Simulation summary

r2SCAN, with independent particles gives Ho3Ni2Sn3 (Cmcm) an optical constant k of the film at 193 nm of 2.22, a film RI at 193 nm of 1.55 and a thickness giving an optical density (OD) of 3 at a wavelength of 193 nm of 49 nm. r2SCAN+rVV10 with the gap of HSE06, with independent particles predicts that Ca8PbBi5 (I-4) has an optical constant k of the film at 193 nm of 1.89, a film RI at 193 nm of 1.02 and a thickness giving an optical density (OD) of 3 at a wavelength of 193 nm of 60 nm. r2SCAN with the gap of HSE06, with independent particles predicts that tetragonal lithium indate has an optical constant k of the film at 193 nm of 0.44 and a film RI at 193 nm of 2.19. r2SCAN with the gap of HSE06, with independent particles gives chalcopyrite MgSiP2 (I-42d) an optical constant k of the film at 193 nm of 2.68 and a film RI at 193 nm of 2.03.